Q: What does DFT (r2SCAN) give for ordered ZrSn0.5Ge0.5O4 in I-42m, no. 121 (remark: doubtful: the cell and its end members may not have kept one structure)?
A: The excess enthalpy over a mechanical mixture of I-42m Zr3GeO8 and I-42m Sn3GeO8 is 23.50 meV/atom.

Task: estimate the DFT-PBEsol result for ZrSn2GeO8 in I-4, no. 82 (remark: doubtful: the cell and its end members may not have kept one structure).
Answer: excess enthalpy over a mechanical mixture of I-42m Zr3GeO8 and I-42m Sn3GeO8 6.657 meV/atom